{"compound": "SnSSe", "system": "sheet", "method": "GGA-PBE", "computed band gap [eV]": 1.0}
{"compound": "aluminium nitride", "space_group": "P6₃/mmc", "system": "initially P63/mmc", "experiment": "AlN (wurtzite, P63mc): band gap 6.23 eV (direct)", "method": "GGA-PBEsol", "computed band gap [eV]": 0.0}
{"compound": "AlBiO₃", "space_group": "Pm-3m", "system": "cell parameters taken from TiBiO₃", "method": "HSE", "computed band gap [eV]": 2.2}
{"compound": "chalcopyrite NaPN₂", "system": "-1.6% isotropic strain within the (001) plane", "method": "GLLB-SC", "computed band gap [eV]": 7.8}